PBEsol gives W in hcp Ru at the symmetric tilt grain boundary with boundary plane (11-22) and rotation axis [1-100] (one solute atom per 0.95 nm²) (remark: only its sign in r2SCAN was checked against measurements) a Rice-Wang strengthening energy per solute atom (positive = strengthening, negative = embrittling), solute in its most stable site on either fracture surface of -0.11 eV.